Calculated properties

1. PdSe [P42/mbc], point defect Se_i, in the growth regime where the defect forms most readily: r²SCAN with HSE06 band edges (remark: further charges may be stable) defect formation energy at the valence band maximum (q = +4) 0.76 eV, defect formation energy at the valence band maximum (q = +3) 0.86 eV, defect formation energy at the valence band maximum (q = +2) 1.22 eV, defect formation energy at the valence band maximum (q = +1) 1.88 eV, defect formation energy at the valence band maximum (q = 0) 2.78 eV